Simulation summary

La2AgGa10 (C2/m)
functional: MS1
D(E) averaged from about 0.4 eV below to about 0.4 eV above E_F: 0.293 states/eV per atom